First-principles data

Q: What does DFT (PBEsol) give for antipolar orthorhombic (Pbca) HfO2 with Ti on 12.5% of the cation sites (clamped to the polar phase's (001) plane at 0% biaxial strain, in its own lowest orientation, one quasi-random Hf28Ti4O64 cell) (remark: not checked against measurements)?
A: The shortest edge of the pseudocubic cell is 4.977 Å, the middle edge of the pseudocubic cell is 5.001 Å and the longest edge of the pseudocubic cell is 5.208 Å.

Task: estimate the r²SCAN on HSE06 geometries result for O on As's site next to interstitial H in zinc-blende GaAs (F-43m) (charge +1, spin 1/2, about Cs symmetry, nucleus: Ga with 1 H at 2.26 Å and 3 As at 2.43 to 2.45 Å, with the most spin) (remark: this charge is never the stable one).
Answer: net spin on the atom (in its Voronoi cell) 0.290 electrons

Q: What does RPBE//r²SCAN+rVV10 give for the reaction H2O(g) + C2H5* → OH* + C2H6(g) (exchange with a surface group; the molecule's H atom bonds to the surface group's C atom, and the rest of the molecule stays on the surface) at a surface Al atom on otherwise clean AlN(11-20) surface (an adjacent nitrogen terminated by hydrogen, lateral cell area 1.07 nm²) (remark: not checked against measurements)?
A: The reaction energy (from the separated reactants to the separated products) is -1.70 eV.

Task: estimate the PBE0-D3(BJ)/SMD//B3LYP-D4 result for the oxidative attack of H2O2 on the Si–Si bond of Si(SiH3)(OH)2–SiH3 (a cluster representing silicon) in water (reactants plus 2 explicit H2O, etchant conc. 1 M, multistep oxidative route) (remark: this method missed its lab check).
Answer: Gibbs energy of the reactant complex relative to the separated reactants (25 °C) 14.0 kJ/mol, Gibbs energy of the first intermediate relative to the separated reactants (adduct, 25 °C) 77.8 kJ/mol, Gibbs energy of the second intermediate relative to the separated reactants (adduct, 25 °C) 43.9 kJ/mol, Gibbs energy of the third transition state relative to the separated reactants (Si-O forms, Si-Si breaks, O-O breaks and H transfer, 25 °C) 69.5 kJ/mol and Gibbs energy of the product complex relative to the separated reactants (25 °C) -510.3 kJ/mol

Q: What does PBE0-D3(BJ)/SMD//B3LYP-D4 give for the splitting of the silicon model compound SiH(SiH3)2-SiH3 at the Si-Si bond by the F⁻ anion in water (adduct-free direct pathway, 1 M etchant, 6 added explicit waters) (remark: this method missed its lab check; the change with temperature is unreliable)?
A: The log10 of the Eyring rate per bond in s⁻¹ (80 °C, 1 mol/L of etchant) is -6.8.

Q: What does r2SCAN meta-GGA give for a Ga atom (bonded to 5 O; 3.51 Å from the defect) at an O vacancy with one H 4.1 Å away (charge +1; as H on metal; the missing O was bonded to 3 Ga; the metals nearest to the vacant site are Ga at 2.2 Å, Ga at 2.6 Å, Ga at 2.9 Å, Ga at 3.1 Å and Ga at 3.1 Å) in amorphous indium-gallium oxide (1:5 In:Ga) (remark: such values missed their lab check; a learned potential made the glass)?
A: The quadrupole coupling C_Q of ⁷¹Ga is -14.4 MHz and the field-gradient asymmetry η is 0.82.

Q: What does harmonic transition-state theory on RPBE//rev-vdW-DF2 give for adsorbed AlH(CH3)2 → adsorbed Al(CH3)2 + adsorbed H on Al/Ni-terminated NiAl(110) bearing 2.4 acac ligands per nm² (1.64 nm² cell, acac: acetylacetonate) (remark: the layer rearranges into a lower form than its reference)?
A: The log10 of the backward rate constant in s⁻¹ (300 °C, per site at unit coverages) is 8.6.

Q: What does PBE0-D3(BJ)/SMD//B3LYP-D4 give for the aqueous cleavage of the Si-O bond of Si(OH)3-OH by water (helped by NH4⁺) (1 M etchant, 3 more waters treated explicitly, associative channel) (remark: this method missed its lab check)?
A: The Gibbs energy barrier at 25 °C (largest rise from the reactants or any minimum reached first) is 85.7 kJ/mol and the log10 of the Eyring rate per bond in s⁻¹ (25 °C, 1 mol/L of etchant) is -2.2.

Task: estimate the DD-r²SCAN result for Rh on Ga's site in zinc-blende GaP (F-43m) (net spin 3 μB at charge -1 and 2 μB at charge -2).
Answer: transition level above valence band (-1/-2) 1.83 eV and transition level below conduction band (-1/-2) 0.52 eV

Task: estimate the RPBE//rev-vdW-DF2 result for Ir(CH2CHCH2)3* dissociation into Ir(CH2CHCH2)2* and CH2CHCH2* on O-precovered Ir(211) (7.7 O/nm²) (periodic surface cell of 1.82 square nanometres) (remark: it binds differently on the clean surface).
Answer: energy of the transition state less that on the clean surface, both relative to the gas 4.96 eV

Task: estimate the HSE06 on r²SCAN geometries result for an O atom (bonded to 2 In and 1 Ga; 3.40 Å from the defect) at an O vacancy holding two H (charge 0; as two H on metals; the missing O was bonded to 1 Ga and 2 Zn; nearest metals Ga at 1.9 Å, Zn at 1.9 Å, Zn at 2.1 Å, Zn at 3.1 Å and Ga at 3.3 Å) in amorphous oxide with a metal composition of In:Ga:Zn = 1:1:2 (remark: such values missed their lab check; a learned potential made the glass).
Answer: quadrupole coupling C_Q of ¹⁷O 5.45 MHz

Q: What does r2SCAN meta-GGA give for α-Ga2O3 (R-3c) with In on 3.12% of the Ga sites (1.3×10²¹ cm⁻³) (periodic array of neutral dopants, at the undoped r2SCAN lattice, no spin-orbit coupling) (remark: not checked against measurements)?
A: The shift on doping of the lowest level into which the valence band edge splits is -0.067 eV, the spectral weight of the lowest level into which the valence band edge splits is 16 %, the shift on doping of the second-lowest level into which the valence band edge splits is 0.021 eV and the spectral weight of the second-lowest level into which the valence band edge splits is 77 %.